DFT results

PBEsol+DMFT run on CdMnSr2O2Se2 (Cm) finished: largest long-lived d-shell local moment in the paramagnetic state = 4.779 Bohr magnetons, maximum short-time (τ = 0) d-shell moment = 4.803 Bohr magnetons
PBEsol+DMFT run on Rh3IrP4S4 (R3) finished: largest long-lived d-shell local moment in the paramagnetic state = 0.000 Bohr magnetons, maximum short-time (τ = 0) d-shell moment = 1.172 Bohr magnetons